Computed values

compound & symmetry & system & method & calculated band gap E$_g$ [eV] \\
\hline
(110) Cu1 Pt1 Sb1 surface & Cmce, #64 & 9.8-Å-thick slab & HSE06 & 0.0 \\